compound	case	functional	remark	result
Cu(111) (clean surface)	reaction RuO4 → RuO3* + O* at a full inhibitor layer of butylphosphonic acid (bound by BuPO3H2 → PC4H10O3* + ½ H2; 5.4 per nm²), 1.48 nm² supercell	r2SCAN+rVV10	not checked against measurements; the inhibitors move aside, over an unknown barrier	ΔE_rxn (separated reactants → adsorbed products) 0.49 eV
MoO2Cl2 adsorbed on Si-terminated tetragonal MoSi2(112) precovered with 4.8 Cl per nm²	1.24 nm² cell	rev-vdW-DF2	this method missed its lab check on clean surfaces; the surface itself rearranges; the layer rearranges into a higher form than its reference, and a lower one may exist; an adsorbed state may be short-lived	adsorption energy difference from the bare surface (positive if weaker) 1.58 eV
bare monoclinic ZrO2(-111)	reacted HCl (split into Cl (on Zr) and H (on O)), coverage 0.75 per nm²	r2SCAN on r2SCAN+rVV10 geometries	other products may be lower	change in the vacuum energy level from the adsorbate-free to the adsorbate-covered surface 0.11 eV
Si2H6 adsorbed on Si-terminated MnP-type RhSi(011) (axes b < a < c)	-	detailed balance with unit sticking on optB88-vdW//rev-vdW-DF2	the same calculation in rev-vdW-DF2 missed its lab check on binding energies; some starts fell apart, so it may be short-lived	common logarithm of the desorption rate coefficient k_des in s⁻¹ at 200 °C 9.3; common logarithm of the desorption rate coefficient k_des in s⁻¹ at 300 °C 10.7; common logarithm of the desorption rate coefficient k_des in s⁻¹ at 400 °C 11.6